{"compound": "ZrSe0.75S2.25", "space_group": "P2_1/m, monoclinic", "system": "chemically disordered alloy", "method": "r2SCAN+rVV10", "volume [Å³ per atom]": 21.8}
{"compound": "kesterite Cu2BeSnSe4", "system": "(103) surface, terminated by Sn over Se, from the bulk band edges", "method": "r2SCAN", "E_vac − E_CBM [eV]": 4.49}
{"compound": "Ba5Ta4O15", "space_group": "P-3m1", "system": "neutral O vacancy, site 6i at 0.16 0.84 0.39, O-rich", "method": "r2SCAN", "unrelaxed defect formation energy [eV]": 6.74, "Δμ_tot [μB]": 0.0}
{"compound": "tetragonal Zr3SiO8", "space_group": "I-42m, tetragonal", "system": "point defect Al_Zr, site 4d at 0 0.5 0.25", "method": "HSE06", "remark": "further charges may be stable", "(+/-) thermodynamic transition level above the valence band edge [eV]": 0.73, "(+/-) thermodynamic transition level below the conduction band edge [eV]": 4.93}